Calculated properties

Within rev-vdW-DF2, gaseous In(C17H30N3)(Me)2 (C17H30N3 has SMILES C1CCC(N=C([N-]C2CCCCC2)N2CCCC2)CC1) (from the crystal with space group Pbcn, 4 formula units per primitive cell, hypothetical packing copied from the Al analogue) is found to have a net dipole moment of 3.77 D, an average length of the In–N bonds of 2.243 Å and an average length of the In–C bonds of 2.177 Å.
Within r²SCAN+rVV10//rev-vdW-DF2, the reaction of adsorbed MoCl2 with adsorbed H to form adsorbed MoCl and adsorbed HCl on the Si-terminated (110) facet of Mo3Si (remark: this method puts whole depositions too far uphill) is found to have a ΔE of reaction with adsorbates at infinite separation of 1.14 eV.
Within r²SCAN+rVV10, In/Ta co-doped orthorhombic Pbcn Hf0.5Zr0.5O2 with 12.5% In and 12.5% Ta on the cation sites (relaxed lattice parameters and positions (zero stress), one Hf12Zr12In4Ta4O64 SQS, no configurational averaging) (remark: not checked against measurements) is found to have an energy difference from the polar Pca2_1 phase, E − E(Pca2_1) of 39.4 meV per formula unit.
Within DFT-HSE06, interstitial H paired with interstitial H in sinoite (disilicon dinitride oxide) (charge +1, spin 1/2, about C1 symmetry, nucleus: O with 2 Si at 1.62 to 1.63 Å, 2.42 Å from the atom with the most spin) (remark: this charge is never the stable one) is found to have a ¹⁷O HFC principal value Aii (lowest in magnitude) of -12.3 MHz, a ¹⁷O HFC principal value Aii (second largest in magnitude) of -12.3 MHz, a largest-magnitude principal value of the ¹⁷O hyperfine tensor of -24.4 MHz and a core-polarisation term of the isotropic ¹⁷O HFCC of 2.80 MHz.
the dissociation of adsorbed CH3CHC(O)CHCHCHCH into adsorbed CH3CHC(O)CHCHCHC and H on Ir(111) was studied in harmonic transition-state theory on optB88-vdW//rev-vdW-DF2 (remark: the same calculation in rev-vdW-DF2 missed its lab check on barriers), where its log10(kf/s⁻¹) at 200 °C equals 7.9, its log10(kf/s⁻¹) at 300 °C equals 8.8, its log10(kf/s⁻¹) at 400 °C equals 9.5 and its log10 of the reverse rate constant in s⁻¹ at 300 °C, per site at unit coverages equals 7.7.
gaseous Fe(NO) (name: nitrosyliron) was studied in binary-encounter-Bethe (BEB) theory on Hartree-Fock orbitals with an ωB97M-V threshold (remark: not checked against measurements; its ionization threshold is unsure; Hartree-Fock's electronic state may differ from DFT's; a ground state's spin is unsure; spin-contaminated), where its Maxwellian EII rate coefficient at kT_e = 2 eV equals 6.8e-16 m³/s, its Maxwellian EII rate coefficient at kT_e = 3 eV equals 3.2e-15 m³/s, its Maxwellian EII rate coefficient at kT_e = 5 eV equals 1.4e-14 m³/s and its Maxwellian EII rate coefficient at kT_e = 10 eV equals 5.3e-14 m³/s.
Within PBEsol on HSE06 geometries, a C dangling bond (backed by three C, a C on a Si site of the top layer) with added Cl (charge 0; at the interface at the Si face (0001) of 4H-SiC; nearest its centre are Cl at 0.9 Å, C at 0.9 Å and C at 2.0 Å) in a stack of model 4 of SiO2 on polar 4H-SiC surfaces (remark: atoms' shifts narrowly missed their lab check; one small model of the interface) is found to have a defect-induced initial-state C 1s core-level shift for one atom 0.9 Å from the defect center of 1.52 eV, a defect-induced initial-state C 1s core-level shift for one atom 2.0 Å from the defect center of 0.11 eV, a defect-induced initial-state C 1s binding-energy shift for one atom 2.1 Å from the defect center (lower-valued of 2 site types at that distance) of 0.13 eV, an initial-state contribution to the defect-induced C 1s binding-energy shift ΔEB of an individual atom 2.1 Å from the defect center (algebraically higher of 2 distinct shifts at that distance) of 0.19 eV, a defect-induced initial-state Si 2p binding-energy shift averaged over 5 atoms 3.1 Å from the defect center of 0.04 eV and a defect-induced initial-state Si 2p core-level shift for one atom 3.2 Å from the defect center of 0.07 eV.
a two-atom system of uncharged Zr and Ta in free space (lowest electronic state found, classical scattering, repulsive part of the potential, vs. center-of-mass energy) was studied in scalar-relativistic LDA (remark: not checked against measurements), where its momentum-transfer cross section at 100 eV equals 4.73 Å², its momentum-transfer cross section at 300 eV equals 3.17 Å², its momentum-transfer cross section at 1000 eV equals 1.85 Å² and its momentum-transfer cross section at 3000 eV equals 1.03 Å².
Within PBE0-D3(BJ)//ωB97X-D3(BJ), gaseous Cu(NH2)(acac) (name: (acetylacetonato)(amido)copper) (remark: not checked against measurements; a ground state's spin is unsure) is found to have an adiabatic ionization potential of 7.80 eV.
Within ωB97M-V//PBE0-D3(BJ) in PySCF, the gas-phase reaction SnBr4 → SnBr3 + Br is found to have a ΔH_diss(298 K) of the bond of 279.5 kJ/mol.
gaseous LaCl2(SH) (name: dichloro(sulfanyl)lanthanum) was studied in CCSD(T)//ωB97X-D3(BJ) (remark: not checked against measurements), where its vertical ionization potential equals 9.84 eV, its adiabatic ionization potential equals 8.99 eV, its EA_v equals 1.33 eV, its electron affinity (adiabatic) equals 1.45 eV and its anion VDE equals 1.52 eV.
the aqueous cleavage of the Ga-O bond of Ga(OH)2(H2O)-OIn(OH)2(H2O) (a cluster model of an oxide of In, Ga, Zn or Sn, such as IGZO or ITO) by HF2⁻ (3 added explicit waters, c(etchant) = 1 mol/L, via initial addition of the new group to the metal) was studied in ωB97M-V/C-PCM//B3LYP-D4 (remark: this method missed its lab check; the change with temperature is unreliable; rough, as its top isn't a saddle; the metal has fewer neighbors than in many solids, so may react far more easily than its film; the metal may hold too few waters; ωB97M-V's barriers on metals are below measured ones; forms with a further bridge, which can be much lower, were left out), where its common logarithm of the transition-state theory (TST) rate per bond per second in 1 molar etchant at 80 °C equals 11.1.